Calculated properties

* YAgS2 in No. 164: PET-OMAD-S+D3(BJ) (machine-learned potential) bulk modulus 79 GPa
* AgLaF4 in No. 123: DFT (LDA) bulk modulus 89 GPa